1. cobalt manganese sulfide (CoMn₂S₃) in No. 166: r²SCAN+rVV10 volume 16.1 Å³ per atom
2. ThGaSi in P-4m2: r2SCAN bulk modulus K 106 GPa
3. SiSe in No. 115: r²SCAN+rVV10 total magnetic moment per atom 0.00 μB per atom
4. BaSb2O6 in P-31m: r2SCAN total magnetic moment per atom 0.00 μB per atom
5. palladium sulfide (Pd₃S₂) in No. 155, (101̄4) surface: r2SCAN surface energy γ 0.62 J/m2
6. hafnium osmium boride (Hf₂Os₆B) in No. 225: r2SCAN volume 14.5 Å³ per atom
7. YCF₇ in No. 4: r²SCAN+rVV10 mass density 3.44 g/cm³, formation energy with respect to competing phases 35 meV per atom, atomization energy per atom 5.14 eV atom⁻¹
8. magnesium tin oxide (Mg₂Sn₃O₈) in No. 186: an optimally tuned hybrid (PBE-based, with a spin-orbit correction) calculated difference between the minimum direct gap and the fundamental gap with the optimally tuned hybrid functional 0.00 eV
9. thorium beryllium silicide (Th₅Be₃Si₃) in No. 38: r2SCAN modulus of rigidity 64 GPa, E-modulus 156 GPa
10. Ba5C2F2 in C2/m: r2SCAN volume 36.2 Å³ per atom
11. Mo₃VNa₂K₂O₁₂ in No. 99, (001) surface: r2SCAN surface energy γ 0.97 J/m2
12. Sc2S5 in Imm2: r²SCAN+rVV10 enthalpy of formation -1.43 eV atom⁻¹